We ran r²SCAN on monoclinic AuCuNiSr [Pm] (biaxial ε_∥ = -0.5%, (100) plane) and found that its longest distance from Au to its first shell of neighbours is 3.292 Å and its strain normal to the (100) plane is 0.542 %.